Simulation summary

rhombohedral AgInTe<sub>2</sub> (No. 166), mercury atom occupying an indium lattice site, 1 out of 7 | MACE-MPA-0 (machine-learned potential) | substitution energy 0.67 eV